Within HSE06-D3(BJ)//r2SCAN+rVV10, the reaction O-Ga(NMe2)2* + H2O → O-Ga(NMe2)(OH)* + HNMe2 (co-reactant's ligand exchange; following O-H* + Ga(NMe2)3 → O-Ga(NMe2)2* + HNMe2; the grafted Ga is bonded to one O and one OH of the surface) on (101) surface of α-cristobalite SiO2 with 4.9 Q³ silanols per nm² (1.63 nm² supercell) (remark: not checked against measurements) is found to have a reactant adsorption energy (negative if bound) of -0.89 eV, an energy of reaction ΔE_r (reactants and products both separated) of -0.16 eV, a reaction energy ΔE at the best site sampled, with reactants and products at infinite separation of -0.23 eV, an energy change on going from infinitely separated reactants to surface-bound products, before any desorb of -1.40 eV and an energy cost of releasing the product molecule from the surface into the gas phase of 1.24 eV.
Within HSE06-D3(BJ)//r2SCAN+rVV10, the reaction MeOH → OMe* + H* (dissociative adsorption) on clean anatase TiO2(101) (1.16 nm² supercell) (remark: not checked against measurements) is found to have a reactant adsorption energy (negative if bound) of -1.10 eV and a ΔE from reactants at infinite separation to product of -0.83 eV.
Within r2SCAN+rVV10, the etch step (*Si)3SiCl + Br(g) → (*Si)2SiBrCl + *Si• (Br• breaking the Si-Si back bond) on Si(111) with one Cl on each top Si atom (1.15 nm² surface cell) (remark: not checked against measurements; without the halogen atom's spin-orbit coupling) is found to have an adsorption energy before reaction (negative if bound) of -0.23 eV and a reaction energy ΔE_r from the isolated reactants to the product of 0.34 eV.
Within HSE06-D3(BJ)//r2SCAN+rVV10 with a ωB97M-V cluster correction, the etch step (*Ge)2(*GeH)Ge• + CH2F2(g) → (*Ge)2(*GeH)GeF + CH2F(g) (the dangling bond taking F from CH2F2) on Ge(100)(2×1) with two H atoms per dimer (one on each Ge) (1.28 nm² surface cell) (remark: not checked against measurements) is found to have a reactant adsorption energy (negative if bound) of -0.21 eV, an energy of reaction for infinitely separated reactants and products of 0.42 eV, a final-state energy relative to the separated reactants (products still adsorbed) of 0.19 eV and an energy required to desorb the volatile reaction product of 0.23 eV.
Within rev-vdW-DF2//r2SCAN+rVV10, the reaction InCH3(g) + H* → InH(CH3)* (insertion in a surface bond) at a surface N atom on hydrogen-covered AlN(000-1) (H on three of every four top atoms, 1.00 nm² cell) (remark: not checked against measurements) is found to have a reactant adsorption energy (negative if bound) of -1.08 eV and a ΔE from reactants at infinite separation to product of -0.74 eV.
The ligand transfer O* + SiF4 → O-SiF3* + F*, which hands F to a top Y atom (originally bonded to 5 O) on pristine bixbyite Y2O3(111) surface (1.94 nm² surface cell) was studied in HSE06-D3(BJ)//r2SCAN+rVV10 (remark: not checked against measurements), where its adsorption energy before reaction (negative if bound) equals -2.49 eV.
The reaction N-H* + InCl3 → N-InCl2* + HCl (first ligand exchange) on β-Si3N4(0001) with 6.0 NH2 and 6.0 NH per nm² (1.50 nm² cell) was studied in rev-vdW-DF2//r2SCAN+rVV10 (remark: not checked against measurements), where its reactant adsorption energy (negative if bound) equals -1.83 eV, its energy of reaction ΔE_r (reactants and products both separated) equals -0.03 eV, its reaction energy ΔE at the best site sampled, with reactants and products at infinite separation equals -0.47 eV, its energy change on going from infinitely separated reactants to surface-bound products, before any desorb equals -1.02 eV and its energy cost of releasing the product molecule from the surface into the gas phase equals 0.99 eV.
Within HSE06-D3(BJ)//r2SCAN+rVV10, the ligand transfer F* + Al(CH3)3 → CH3* + AlF(CH3)2, which hands CH3 to the added Zn atom (originally bonded to 5 F) on ZnF2(110) surface with one added formula unit of ZnF2 (1.65 nm² surface cell) (remark: not checked against measurements) is found to have an adsorption energy before reaction (negative if bound) of -2.10 eV.